| formula | space group | expt. | functional | formation energy per atom [eV/atom] |
|---|---|---|---|---|
| RbNiSnO4 | C2/m | - | DFT (r2SCAN) | -1.5 |
| K₂BeSiS₄ | C2 | - | DFT (r2SCAN) | -1.3 |
| MoTc₄N₃ | P-6m2 | - | DFT (r2SCAN) | -0.3 |
| CaCuO₂Br | Cmcm | - | r2SCANh | -1.7 |
| Co₆PdPt | Pmma | - | DFT (r2SCAN) | -0.1 |
| RhF₄ (rhodium tetrafluoride) | Fdd2 | - | DFT (r2SCAN) | -1.6 |
| AgBaYTe₃ | Cmcm | - | r2SCAN+rVV10 | -1.5 |
| CsN₃ (cesium azide) | P4/mmm | CsN3 (I4/mcm): formation enthalpy -2.4 kcal/mol (298 K) | r2SCAN+rVV10 | -0.2 |